According to PBEsol, a neutral Pt-on-Mo antisite (site 3 of 5) in WMo5Ir4Pt2 [Pmm2] (48-atom cell) has a mean density of states in a window of roughly ±0.4 eV centred on E_F of 0.614 states/eV per atom. According to r2SCAN, Mg2GeO4 [R-3, no. 148] has an electron effective mass of 0.41 m_0. According to PET-OMat-S (machine-learned potential), AgScSrTe3 (010) [P21/m, no. 11] (d_slab = 8.5 Å) has a γ_surf of 0.40 J/m^2. At the MACE-MPA-0 (machine-learned potential) level, V_Ga⁰ (14-fold site) in Ga3Co5 [Cmmm, no. 65] (supercell of 32 atoms, under cobalt-rich conditions) shows a defect formation energy of 1.86 eV. According to PBEsol, a neutral Ta vacancy (4-fold site) in BaTa5O8 [P4/m] (28-atom cell, from the pure elements) has a defect formation energy of 3.88 eV. At the PBEsol level, Zn_Al (site 4 of 5) in Al7AgLa2 [P4mm, no. 99] (1 in every 28 substituted) shows a mean density of states in a window of roughly ±0.4 eV centred on E_F of 0.347 states/eV per atom. At the PBEsol+DMFT level, V_Mn⁰ in PdMnP [P-62m, no. 189] (supercell of 27 atoms) shows a max. long-lived d moment (PM state) of 2.479 μ_B and a maximum short-time (τ = 0) d-shell moment of 2.903 μ_B. According to rev-vdW-DF2, Zn_Pt in SnPtTi6 [Pm-3, no. 200] (1 in every 4 substituted) (remark: doubtful: it includes the strain energy of another functional's geometry) has a substitutional energy of 2.02 eV. According to mBEEF, Vac_V⁰ in VTiSi4 [C2/m, no. 12] (36-atom supercell, elemental reference states) (remark: doubtful: it includes the strain energy of another functional's geometry) has a defect formation energy of 1.47 eV. At the HSE06 level, Pb_Pt in Sn3Pt2 [P63/mmc, no. 194] (with 25% lead) shows a mean density of states in a window of roughly ±0.4 eV centred on E_F of 0.327 states/eV per atom. According to rVV10, V_Ge⁰ (site 3 of 7) in SnGe7Se7Te [Pm, no. 6] (supercell of 32 atoms) (remark: doubtful: the result may have an error that comes from the set-up or the analysis) has a mean outward displacement of first-shell atoms from the defect site of 0.532 Å. According to vdW-DF3-opt2, Sb_Si in PtMgSi [Pnma, no. 62] (1 in every 16 substituted) has a mean density of states in a window of roughly ±0.4 eV centred on E_F of 0.302 states/eV per atom. According to HSE06, a (101) film of MgZr2Au3 (about 12 Å thick ({301} on the underlying tetragonal axes), with Hg for the outermost Au) has a work function of 3.78 eV. According to PBEsol, Zn substituting for Ga in Ba2Pt5Ga4 [Fmmm] (1 in 12) has a substitutional energy of 0.37 eV. At the r2SCAN level, V_Pt⁰ (next to 8 Pt, 2 Sb and 2 Zn) in ZnPt6Sb [P4/mmm, no. 123] (supercell of 32 atoms) shows a mean outward displacement of first-shell atoms from the defect site of -0.063 Å and a largest host-atom relaxation distance of 0.222 Å. According to optPBE-vdW, SnPt4Pd4 [I4/mmm, no. 139] has a mean density of states in a window of roughly ±0.4 eV centred on E_F of 1.097 states/eV per atom and an E_mix (ref. Pd8Sn and Pt8Sn, both I4/mmm) of 7.039 meV per atom. At the PBEsol level, scheelite WCaO4 (101) (d_slab = 14.2 Å) shows an ionization potential (IP) of 6.17 eV. At the MACE-MPA-0 (machine-learned potential) level, In2PdIrMg4 (11-20) [P-6m2, no. 187] (d_slab = 6.9 Å) shows a γ_surf of 0.85 J/m^2. According to PBEsol, V_Al⁰ in AlAg6 [R-3, no. 148] (supercell of 28 atoms) has a mean density of states in a window of roughly ±0.4 eV centred on E_F of 0.288 states/eV per atom. At the EAM (force field) level, CuAu (100) [I41/amd, no. 141] (d_slab = 11.3 Å) shows a γ_surf of 1.45 J/m^2. At the PBEsol level, Ru_Ir in InIrMg2O6 [R3, no. 146] (1 in every 4 substituted) (remark: not the ground state) shows a total spin moment per cell of 9 μ_B and a maximum atom-resolved spin moment of 1.608 μ_B. At the MS0 level, a nanosheet of Sn2CaO3 [Pnma, no. 62] (2 monolayers) shows an electron affinity (EA) of 3.05 eV. According to rVV10, a nanosheet of Pt3TeS2Se3 [Cm, no. 8] (2 monolayers) has a calculated E_g^dir of 0.492 eV. According to BEEF-vdW, a (001) film of Hf2IrPd (about 9 Å thick (on the ordered crystal's own axes), with Rh for the outermost Ir) has a mean density of states in a window of roughly ±0.2 eV centred on E_F of 0.748 states/eV per atom.